Formula; System; Method; Remark; Result
β-Si3N4; substitutional magnesium on the silicon site, charge -1, spin 1/2, about Cs symmetry, nucleus: N with 3 Si at 1.74 to 1.77 Å, 2.85 Å from the atom with the most spin, mean of 2 alike; PBEsol on HSE06 geometries; -; "isotropic part of the nitrogen-14 hyperfine tensor 3.78 MHz; ¹⁴N dipolar HFCC A_dip (A∥ = A_iso + 2A_dip) 5.01 MHz; ¹⁴N nuclear quadrupole coupling constant -1.35 MHz; ∫(ρ↑ − ρ↓) dV over the atom's Voronoi cell 0.095 electrons"
GaN; gallium–nitrogen divacancy (Vac_Ga–Vac_N), charge +2, spin 1, about Cs symmetry, nucleus: N with 3 Ga at 1.92 to 1.93 Å, with the most spin, mean of 2 alike; r²SCAN on HSE06 geometries; in a test radical the isotropic part was over 25% off the all-electron value; "isotropic part of the nitrogen-14 hyperfine tensor 29.1 MHz; ¹⁴N dipolar HFCC A_dip (A∥ = A_iso + 2A_dip) 17.8 MHz"